Calculated properties

With ωB97M-V//ωB97X-D3(BJ), we obtain for cleavage of free Y(SiH₃)Cl₂⁺ into Y(SiH₃)Cl and Cl with the charge retained on the Cl fragment (remark: not checked against measurements) a dissociation energy at 0 K of 10.13 eV.
With ωB97M-V//ωB97X-D3(BJ), we obtain for the dissociation of gas-phase CF₃OCHF₂⁺ into CF₃OCF₂⁺ and H (parent molecule: difluoromethyl trifluoromethyl ether) (remark: not checked against measurements; the ion is at best metastable) a dissociation energy at 0 K of -0.10 eV.
With ωB97M-V//ωB97X-D3(BJ), we obtain for the gas-phase dissociation C2F5⁻ → CF3CF⁻ + F (parent molecule: pentafluoroethyl radical) (remark: not checked against measurements) a dissociation energy at 0 K of 4.86 eV.
Calculations on the gas-phase dissociation MoCpMe(CO)3⁺ → MoCpMe(CO)2 + CO⁺ with ωB97M-V//ωB97X-D3(BJ) (remark: not checked against measurements) yield a dissociation energy at 0 K of 8.47 eV.
With ωB97M-V//ωB97X-D3(BJ), we obtain for the gas-phase dissociation Me2S2⁺ → CH3SSCH2⁺ (rearranged) + H (parent molecule: dimethyl disulfide) (remark: not checked against measurements) a dissociation energy at 0 K of 2.81 eV.
With ωB97M-V//ωB97X-D3(BJ), we obtain for the gas-phase dissociation Mo(NtBu)2(NH2)2⁺ → Mo(NtBu)2(NH2)⁺ + NH2 (remark: not checked against measurements) a dissociation energy at 0 K of 2.80 eV.
Calculations on the gas-phase dissociation Ph⁻ → C6H4⁻ (SMILES c1ccccc#1) + H (parent molecule: phenyl radical) with ωB97M-V//ωB97X-D3(BJ) (remark: not checked against measurements) yield a dissociation energy at 0 K of 4.03 eV.
With ωB97M-V//ωB97X-D3(BJ), we obtain for the gas-phase dissociation SnEt⁻ → Sn⁻ + C2H5 (remark: not checked against measurements) a dissociation energy at 0 K of 1.80 eV.
Calculations on the gas-phase dissociation Si(NEtMe)(OMe)2⁺ → Si(OMe)2⁺ + NEtMe with ωB97M-V//ωB97X-D3(BJ) (remark: not checked against measurements) yield a dissociation energy at 0 K of 4.89 eV.
With ωB97M-V//ωB97X-D3(BJ), we obtain for the gas-phase dissociation GePhCl3⁻ → GeCl3⁻ + Ph (remark: not checked against measurements) a dissociation energy at 0 K of 1.20 eV.
With ωB97M-V//ωB97X-D3(BJ), we obtain for the gas-phase dissociation SiMe3(NMe2)⁺ → SiMe2(NMe2)⁺ + CH3 (remark: not checked against measurements) a dissociation energy at 0 K of 1.73 eV.
Calculations on the gas-phase dissociation Se(SiMe3)Cl⁺ → Se(SiMe3) + Cl⁺ with ωB97M-V//ωB97X-D3(BJ) (remark: not checked against measurements) yield a dissociation energy at 0 K of 7.28 eV.